First-principles data

the wet-etch step in which aqueous NH₂O⁻ breaks the Si-H bond in silicon native oxide (modeled as the cluster Si(OSiH₃)(SiH₃)₂-H) (3 further explicit waters, etchant at 1 mol/L, associative path) was studied in ωB97M-V/SMD//B3LYP-D4 (remark: this method missed its lab check), where its electronic energy of the first transition state relative to the separated reactants (Si-O forms and H transfer) equals -41.0 kJ/mol, its electronic energy of the intermediate relative to the separated reactants (adduct) equals -87.3 kJ/mol, its electronic energy of the second transition state relative to the separated reactants (Si-H breaks and H transfer) equals -4.8 kJ/mol and its electronic energy of the product complex relative to the separated reactants equals -128.1 kJ/mol.
interfacial Ta in the Rh(111)/N-TiN(111) coincidence interface (N-terminated TiN) (one solute atom per 1.00 nm², matched at 16:13 surface cells, rotated by 13.9°, TiN strained by -0.4% and -0.4%) was studied in DFT (r2SCAN) (remark: not checked against measurements; an idealized interface, with no sites tried inside the TiN; the host has moments that may be an artifact), where its free-surface segregation energy from a substitutional site in bulk Rh (negative if bound) (solute on the TiN fracture surface) equals 0.07 eV.